Calculated properties

Calculations on a (001)-oriented surface of α-cristobalite GeO2 (5.5 Å film) with GGA-PBE yield a surface energy per unit area of 1.37 J m⁻².

Calculations on a (11-20)-oriented surface of Zn2STe (No. 160) (6.1 Å film) with revTPSS (remark: doubtful: it includes the strain energy of another functional's geometry) yield a surface energy per unit area of 0.25 J m⁻².

Calculations on the (110) surface of MoGeSi (I4mm) (11.4 Å film) with DFT-LDA yield a surface energy per unit area of 2.27 J m⁻².

Calculations on the (10-10) surface of L11 CoPt (R-3m) (6.2 Å film) with GGA-PBE yield a surface energy per unit area of 1.88 J m⁻².

Calculations on a (110)-oriented surface of Pt5CoFe4 (No. 123) (3.8 Å film) with SevenNet-l3i5 (machine-learned potential) yield a surface energy per unit area of 1.10 J m⁻².

With PET-OMat-S (machine-learned potential), we obtain for a (110)-oriented surface of 3C-GaP (9.6 Å film) a surface energy per unit area of 0.75 J m⁻². In the lab, it shows a surface energy of 1.9 J/m² (zinc-blende, (110) face).

With MEAM (force field), we obtain for a (001)-oriented surface of Pd3Ti2 (No. 63) (9.3 Å film) a surface energy per unit area of 2.05 J m⁻².

With r²SCAN, we obtain for a (11-20)-oriented surface of Si2CGe (No. 160) (6.9 Å film) (remark: doubtful: it includes the strain energy of another functional's geometry) a surface energy per unit area of 0.75 J m⁻².

With GGA-PBE, we obtain for a (110)-oriented surface of fluorite-type NiSi2 (9.6 Å film) a surface energy per unit area of 1.14 J m⁻².

Calculations on a (001)-oriented surface of ScGaO3 (No. 12) (11.7 Å film) with GGA-PBE yield a surface energy per unit area of 1.37 J m⁻².

Calculations on a (11-20)-oriented surface of Zn4MgS5 (No. 160) (5.8 Å film) with LDA+U (remark: doubtful: it includes the strain energy of another functional's geometry) yield a surface energy per unit area of 0.68 J m⁻².

Calculations on a (001)-oriented surface of B20 NiSi (4.5 Å film) with DFT-LDA (remark: doubtful: it includes the strain energy of another functional's geometry) yield a surface energy per unit area of 1.48 J m⁻².

With SevenNet-0 (machine-learned potential), we obtain for a (110)-oriented surface of YGdN2 (No. 123) (7.3 Å film) a surface energy per unit area of 0.88 J m⁻².

With DFT-LDA, we obtain for a (001)-oriented surface of B20 CoSi (8.8 Å film) (remark: doubtful: it includes the strain energy of another functional's geometry) a surface energy per unit area of 2.37 J m⁻².

With GGA-PBEsol, we obtain for a (010)-oriented surface of ZrGeO4 (No. 65) (16.7 Å film) a surface energy per unit area of 1.16 J m⁻².

With WC, we obtain for a (11-20)-oriented surface of WSiC2 (No. 160) (9.3 Å film) (remark: doubtful: it includes the strain energy of another functional's geometry) a surface energy per unit area of 2.28 J m⁻².

With GGA-PBE, we obtain for a (001)-oriented surface of face-centered cubic Pt (13.7 Å film) (remark: doubtful: it includes the strain energy of another functional's geometry) a surface energy per unit area of 1.83 J m⁻². In the lab, Pt (Fm-3m) shows a mean surface energy of 2.28 J/m² (polycrystal).

With PBEsol+D3(BJ), we obtain for a (11-20)-oriented surface of CdLi2SiGe2 (No. 160) (8.7 Å film) (remark: doubtful: it includes the strain energy of another functional's geometry) a surface energy per unit area of 0.81 J m⁻².

Calculations on the (11-20) surface of NbTaC (P3m1) (4.7 Å film) with r²SCAN (remark: doubtful: it includes the strain energy of another functional's geometry) yield a surface energy per unit area of 3.34 J m⁻².

With r²SCAN, we obtain for a (10-10)-oriented surface of Fe2P-type Pt2Ge (5.9 Å film) (remark: doubtful: it includes the strain energy of another functional's geometry) a surface energy per unit area of 1.49 J m⁻².

With PET-OMat-S (machine-learned potential), we obtain for the (10-10) surface of CoMn (R-3m) (5.6 Å film) a surface energy per unit area of 2.66 J m⁻².

Calculations on the (110) surface of BN (F-43m) (6.4 Å film) with GGA-PBE yield a surface energy per unit area of 2.81 J m⁻².

With rSCAN, we obtain for a (10-10)-oriented surface of wurtzite CdSe (7.5 Å film) (remark: doubtful: it includes the strain energy of another functional's geometry) a surface energy per unit area of 0.31 J m⁻².

With r2SCAN+rVV10, we obtain for a (10-10)-oriented surface of ZnMgSe2 (No. 166) (6.6 Å film) (remark: doubtful: it includes the strain energy of another functional's geometry) a surface energy per unit area of 0.66 J m⁻².